Formula  Space group  Theory  Remark  Total magnetic moment per atom [μB/atom]
Nb4MoOs3  Im-3m  PBE  -  0.00
cobaltous hydroxide (Co(OH)2)  C2/m, no. 12  r²SCAN+rVV10  the magnetic order is undecided  0.30
FeNi2Pt  I-4m2, no. 119  PBE  -  1.14
Rb2TlGaTe4  I-42m, no. 121  r2SCAN  -  0.00
NiAs-type magnesium polonide  P63/mmc, no. 194  r²SCAN+rVV10  -  0.00
Ba2TiVO6  I4mm, no. 107  r²SCAN+U  -  0.00
K2MgPdF6  Pmma  r2SCAN  -  0.00
Li3Ni2RuO6  C2/m, no. 12  HSE06  -  0.00
PbSb2O6-type SrSb2O6  P-31m  PBE  -  0.00
vanadium(III) nitride (VN)  P63/mmc, no. 194  PBE  -  0.00
Cr3O4  P-1  HSE06  -  0.00
Li4Al5O8  R3m, no. 160  r2SCAN  -  0.00